First-principles data

Task: estimate the r2SCAN result for F₈H₂Na₂Pt [C2/m].
Answer: bulk elastic modulus 34 GPa

Task: estimate the r²SCAN+rVV10 result for pyrite-type MgSe₂.
Answer: bulk elastic modulus 57 GPa

Task: estimate the r2SCAN result for TiGeSi [C2/c].
Answer: bulk elastic modulus 135 GPa

Q: What does r2SCAN give for Ba₄Nb₄O₁₁ [P4/mmm]?
A: The bulk elastic modulus is 162 GPa.